{"compound": "Cd4S3Te", "space_group": "Pm", "method": "Stillinger-Weber (force field)", "remark": "without LO-TO splitting", "top zone-centre optical mode [1/cm]": 372}
{"compound": "C6Al2Cl10N2S4", "space_group": "P-1", "system": "at 1 GPa", "method": "rVV10", "remark": "without LO-TO splitting", "top zone-centre optical mode [1/cm]": 1498}